formula  space group  case  method  remark  result
the aqueous reaction H3PO4 + SiH2(OSiH3)2 → P(O)(OH)2(OSiH2OSiH3) + SiH3(OH)  -  undissociated molecules at 1 mol/L in pure water, no explicit solvent  r²SCAN-D4/SMD//B3LYP-D4  checked against only a few measurements  free-energy change ΔG from reactants to products at 25 °C 12.2 kJ/mol
Ni replacing Si at a (101) twin boundary in NiSi (MnP-type)  -  0.99 solute atoms per nm²  RPBE  not checked against measurements; a lower structure may exist  segregation energy from the same sort of site in bulk NiSi (negative if bound) at the most stable site -0.26 eV
vacancy-compensated Gd-doped Pca2₁ Hf$_{0.5}$Zr$_{0.5}$O$_2$, Gd on 12.5% of cation sites and vacancies on 3.12% of O sites  -  (001) film at 0% biaxial strain, one quasi-random Hf14Zr14Gd4O62 cell, single domain, axis 1 the long one and 3 along the polarization as counted from fluorite  LDA  not checked against measurements  e33 piezoelectric coefficient -1.00 C/m2; e31 piezoelectric coefficient 0.04 C/m2; e32 piezoelectric coefficient -1.07 C/m2; e15 piezoelectric coefficient 0.23 C/m2; e24 piezoelectric coefficient 0.81 C/m2
hydrogen interstitial (H_i) in amorphous In-Zn oxide with In:Zn = 1:5  -  150-atom sample no. 5, Fermi level at the conduction band minimum, against ½H2  HISS  a learned potential made the glass; the activation energy is too high, to judge by measurements  E$_f$ + E$_m$ (lowest formation energy, long-range migration barrier), q = +1 0.55 eV
a-InGaZnO (In:Ga:Zn = 3:2:1)  -  Zn atom (bonded to 5 O at 1.99 to 2.15 Å), defect-free, quenched sample 1  r2SCAN  such values missed their lab check; a learned potential made the glass  ⁶⁷Zn NMR quadrupolar coupling parameter C_Q 17.6 MHz; electric field gradient asymmetry parameter 0.35
a-InGaZnO (In:Ga:Zn = 2:2:1)  -  Zn atom (with a share of the trapped electrons; neighbours O at 2.02, 2.09 and 2.22 Å; nearest metal Zn at 2.50 Å; 5.04 Å from the defect) at interstitial H (charge -1; as a hydroxyl; nearest metals Ga at 2.4 Å, Zn at 2.6 Å, Zn at 2.6 Å, In at 2.8 Å and Ga at 2.9 Å)  r2SCAN  a learned potential made the glass; it may ionize in a larger cell; metals trap two of the electrons, and in HSE06 such forms are almost never as stable as charge +1  sphere-projected s population difference for the same atom (defective minus defect-free) 0.06
SiH3(NMe2) adsorbed on a free monolayer of h-BN  -  coverage 0.74 per nm², intact  r²SCAN+rVV10  -  surface deformation energy 0.01 eV; molecular deformation energy on adsorption 0.00 eV; ΔE$_{int}$ of the deformed adsorbate and slab -0.45 eV; non-local dispersion part of the adsorption energy -0.27 eV
amorphous InGaZnO4 (cooled at 270 K/ps)  -  In atom (bonded to 6 O at 2.09 to 2.36 Å), defect-free, quenched sample 7  r²SCAN with semicore states  such values missed their lab check, which had only other elements; a learned potential made the glass  QCC C_Q for In-115 133 MHz
bare C54-TiSi2(001)  -  C atom (bonded to 3 H and Si; one of 3 alike) of intact adsorbed SiMe3Cl, coverage 0.64 per nm²  r²SCAN on r²SCAN+rVV10 geometries  the thin slab distorts; the surface is metastable, as it has a lower form; at best metastable, as a reacted form is lower; a charge-transfer final state, so the main line may lie higher  q$_{Bader}$(C) with the core hole (hole charge included) -1.47 e; ΔN$_{Bader}$ of the adsorbate (core-hole state minus ground state, overestimates charge transfer) 0.59
amorphous In-Ga oxide (In:Ga = 3:1)  -  In atom (neighbours O at 2.04, 2.10, 2.16, 2.22 and 2.34 Å; nearest metal Ga at 3.16 Å; 2.38 Å from the defect) at an O vacancy (charge +1; the missing O was bonded to 3 In and 1 Ga; nearest metals Ga at 1.8 Å, In at 2.3 Å, In at 2.4 Å, In at 3.2 Å and In at 3.7 Å)  r2SCAN  a learned potential made the glass; it may ionize in a larger cell; this form is never the stable one in HSE06  s contribution to the local spin moment in the PAW sphere 0.009 electrons; α minus β p-electron population in the atom's PAW sphere 0.004 electrons; local d spin magnetization in the PAW sphere 0.003 electrons
a-InGaZnO (In:Ga:Zn = 1:2:1)  -  defect-free  HSE06 on r²SCAN geometries  such values missed their lab check; a learned potential made the glass  mean size of the quadrupole coupling C_Q of ⁶⁷Zn (highest of 4 quenched samples) 25.6 MHz; scatter (1σ) of the mean size of the quadrupole coupling C_Q of ⁶⁷Zn (over 4 quenched samples) 1.6 MHz; mean size of the quadrupole coupling C_Q of ⁷¹Ga (mean over 4 quenched samples) 17.1 MHz; mean size of the quadrupole coupling C_Q of ⁷¹Ga (lowest of 4 quenched samples) 16.1 MHz; mean size of the quadrupole coupling C_Q of ⁷¹Ga (highest of 4 quenched samples) 18.0 MHz; scatter (1σ) of the mean size of the quadrupole coupling C_Q of ⁷¹Ga (over 4 quenched samples) 0.9 MHz
two-atom system of uncharged Ne and Te in free space  -  lowest electronic state found, head-on collision, by centre-of-mass energy  scalar-relativistic MP2  not checked against measurements  r$_{min}$(E = 1 eV) 2.280 Å; r$_{min}$(E = 3 eV) 1.879 Å; r$_{min}$(E = 10 eV) 1.498 Å; r$_{min}$(E = 30 eV) 1.235 Å; r$_{min}$(E = 100 eV) 0.976 Å; r$_{min}$(E = 300 eV) 0.739 Å
an O vacancy with added NH near the interface of amorphous HfO2 on amorphous In2O3  -  5.4 Å into the amorphous HfO2 from interface 1  HSE06  one site in one model  total spin magnetisation in charge state 0 0.00 μ_B
theta-aluminum oxide  -  aluminum–oxygen divacancy, charge -2, spin 1/2, on the Al site with 4 O at a mean 1.77 Å and the O site with 3 Al at a mean 1.83 Å, about Cs symmetry, nucleus: Al with 4 O at 1.75 to 1.81 Å, 3.29 Å from the atom with the most spin  DD-PBE0 on HSE06 geometries  the isotropic part lacks core polarization  ²⁷Al isotropic hyperfine coupling constant 23.2 MHz; ²⁷Al dipolar hyperfine coupling b (A$_∥$ = a$_{iso}$ + 2b) 1.39 MHz
reaction Rh(EtCp)* + H* → Rh* + EtCpH* on Rh(111)  -  EtCpH: 1-ethylcyclopentadiene  RPBE//rev-vdW-DF2  the saddle is only one stage's, and another may be higher; DFT didn't follow the whole path  E$_{TS}$ − E$_{IS}$, with the reactants adsorbed separately as the initial state 1.76 eV
otherwise adsorbate-free Si(001)-(2×1)  -  reaction H* + Br* → HBr(g) (recombinative desorption) at the two atoms of one dimer (Si-H and Ge-Br), 2.36 nm² cell  HSE06-D3(BJ)//r²SCAN+rVV10  r2SCAN+rVV10 missed its lab check on barriers; a lower path may exist; no saddle was found  forward activation energy 2.49 eV
OH-terminated amorphous HfO$_2$ (6.7 OH nm⁻²)  -  C atom (in C3H7Cl2Si; bonded to 2 H, C and Si) of reacted Si(nPr)Cl3 (split into C3H7Cl2Si (on O) and Cl (on Hf)), coverage 0.84 per nm²  r²SCAN on r²SCAN+rVV10 geometries  one small patch, and a learned potential made the glass; other products may be lower  C Bader charge (ground state) -0.75 e; q$_{Bader}$(C) with the core hole (hole charge included) -1.42 e; ΔN$_{Bader}$ of the adsorbate (core-hole state minus ground state, overestimates charge transfer) 0.12
wurtzite zinc oxide  P6$_3$mc, No. 186  Cr substituting for Zn, charge +2, spin 1, about C3v symmetry, nucleus: Cr with 4 O at 1.78 to 1.79 Å, part of the defect and with the most spin  r²SCAN on HSE06 geometries  not checked against measurements  ⁵³Cr quadrupole coupling constant -0.82 MHz
substrate-free ZrO$_2$ film 6 cation layers thick, cut parallel to the (110) plane of the tetragonal P42/nmc crystal  -  indexed on a 3.6 × 3.6 × 5.2 Å cell, with 4 H2O taken up on each face per 26 Å² cell  PBEsol on r²SCAN+rVV10 geometries  not checked against measurements; some molecules are loosely bound and turn easily; sensitive to the arrangement of H  magnitude of the vacuum potential step across the slab 0.00 eV
the reaction cyclo[CH2CH2CHCHCH]* → CpH* + H* on Mo(110)  -  -  r²SCAN+rVV10//rev-vdW-DF2  the same calculation in rev-vdW-DF2 missed its lab check  activation energy from the adsorbed reactant 0.14 eV
SrNbO$_3$/t-PbZr$_{0.5}$Ti$_{0.5}$O$_3$ (P4mm)/SrNbO$_3$ (001) junction with SrO-terminated electrodes at zero bias (short circuit)  -  17 cation planes thick, ending in (Zr,Ti)O2, ordered alloy, cubic perovskite SrNbO3 strained to fit the film, abrupt single-domain model, at the interface that the polarization points toward  r²SCAN+rVV10  not checked against measurements  surface density of contacts between the film's Ti and the electrode's O 3.1 per nm²; minimum distance between Ti in the film and O in the electrode 1.92 Å; mean contact distance d(Ti_film–O_electrode) 1.92 Å; surface density of contacts between the film's Zr and the electrode's O 3.1 per nm²; minimum distance between Zr in the film and O in the electrode 2.05 Å; mean contact distance d(Zr_film–O_electrode) 2.05 Å
amorphous Ta$_2$O$_5$ surface with an OH density of 4.7 nm⁻²  -  reaction O-H* + HfCp(OMe)3 → O-Hf(OMe)3* + CpH (HfCp(OMe)3 = (cyclopentadienyl)trimethoxohafnium), 1.27 nm² cell  ωB97M-V//r²SCAN+rVV10  r2SCAN+rVV10 missed its lab check on barriers; one patch of a glass that a learned potential made; the slab has a lower form  E$_{TS}$ relative to the separated reactants -1.16 eV
breakdown of Ti(HI)NI already adsorbed on N/Ti-terminated TiN(100) into TiNI* and HI*  -  -  harmonic transition-state theory on rev-vdW-DF2  this method missed its lab check on barriers  decadic logarithm of the forward rate coefficient in s⁻¹ at 200 °C 8.3; decadic logarithm of the forward rate coefficient in s⁻¹ at 300 °C 9.1; decadic logarithm of the forward rate coefficient in s⁻¹ at 400 °C 9.6; 300 °C reverse rate constant per site at unit coverages, log10(k/s⁻¹) 12.5
diamond cubic silicon  -  defect pair of substitutional B and substitutional Bi, charge 0, C3v symmetry  RPBE at r²SCAN's lattice  -  mean bond length d_B–Si from the defect B to its 3 nearest Si atoms (64-atom host supercell, 1×1×1 k-mesh) 2.062 Å
atomic hydrogen on the silicon-terminated (112) face of tetragonal MoSi$_2$ precovered with nitrogen at 7.3 atoms/nm²  -  1.24 nm² cell  rev-vdW-DF2  the surface itself rearranges; the layer has a lower arrangement that the search missed; may include a further rebuilding of the surface  smallest bond length between H of the adsorbate and Si of the surface 1.49 Å
β-silicon nitride  -  Ti in an interstitial position, net spin 2 μB at charge 0 and 1 μB at charge -1, in a metastable form at charge 0  HSE06 + one-dimensional multiphonon theory  one charge is never the lowest (negative U); depends on where the coupling is taken; such values missed their lab check badly, and real capture can be far faster  direct non-radiative multiphonon capture cross-section for electrons at 300 K, defect initially in charge state 0 2.7e-19 cm²; direct non-radiative multiphonon capture cross-section for electrons at 150 K, defect initially in charge state 0 2.4e-19 cm²; direct non-radiative multiphonon capture cross-section for electrons at 450 K, defect initially in charge state 0 3.9e-19 cm²; nonradiative electron capture coefficient at 300 K, direct multiphonon emission, for a center initially in charge state 0 3.7e-12 cm³/s; E$_a$ of the electron capture cross section around 300 K, defect initially in charge state 0 0.01 eV
aluminum (110) surface, bare before adsorption, with 2.2 × 10¹⁴ S atoms/cm² adsorbed  -  reaction H2S(g) → S(surface) + H2(g), 0.90 nm² cell  RPBE//r²SCAN+rVV10  r2SCAN+rVV10 missed its lab check  coverage-averaged reaction energy, 0 → this coverage -1.26 eV
a-InGaZnO (In:Ga:Zn = 4:2:3)  -  Zn atom (neighbours O at 1.92, 1.97 and 2.04 Å; H at 1.74 Å; nearest metal Zn at 3.02 Å; 1.74 Å from the defect) at an O vacancy holding one H (charge -1; as H on metal; the missing O was bonded to 2 In and 2 Zn; nearest metals Zn at 1.8 Å, Zn at 1.9 Å, In at 2.1 Å, In at 2.5 Å and Zn at 3.6 Å)  r2SCAN  such values missed their lab check; a learned potential made the glass; it may ionize in a larger cell; metals trap two of the electrons, and in HSE06 such forms are almost never as stable as charge +1; the sign means little, as η is near 1  ⁶⁷Zn NMR quadrupolar coupling parameter C_Q -15.0 MHz; electric field gradient asymmetry parameter 0.95
germanium  Fd$\bar{3}$m, No. 227  germanium interstitial at the 90° Shockley partial, Burgers vector 1/6⟨112⟩, line along ⟨110⟩, glide plane (111), core structure: glide set, with the double-period reconstruction, one defect per 16.1 Å of line  r2SCAN  -  V$_{rel}$ in bulk (charge state 0) 23.7 Å³
reaction TiCl₄* + AlCl₂* → AlCl₃* + TiCl₃* on the Al-terminated Al₃Ti(110) surface  -  -  RPBE//rev-vdW-DF2  -  E$_{TS}$ − E$_{IS}$, with the reactants adsorbed separately as the initial state 0.45 eV
α-quartz germania  -  B substituting for Ge, charge 0, spin 1/2, about C1 symmetry, nucleus: Ge with 4 O at 1.74 Å, 4.43 Å from the atom with the most spin  PBEsol on HSE06 geometries  the isotropic part lacks core polarization  isotropic component of the germanium-73 hyperfine tensor 1.06 MHz; ⁷³Ge dipolar hyperfine constant T (A∥ = a$_{iso}$ + 2T) -0.05 MHz
In substitutional at the Mo site of freestanding single-layer 2H-MoS$_2$  -  -  rev-vdW-DF2  -  preferred charge state when the Fermi level lies at the middle of the band gap 0.00 e